{"formula": "monoclinic ZrO2", "sg": "P21/c", "case": "N on O's site next to interstitial F, charge -1, spin 1/2, on the O site with 3 Zr at a mean 2.09 Å, about C1 symmetry, nucleus: Zr with 6 O at 2.05 to 2.32 Å and 1 N at 2.18 Å, 2.18 Å from the atom with the most spin", "xc": "PBEsol on HSE06 geometries", "remark": "this charge is never the stable one; the isotropic part lacks core polarization", "Zr-91 spin-dipolar hyperfine constant A_dip (A∥ = A_iso + 2A_dip) [MHz]": 0.32}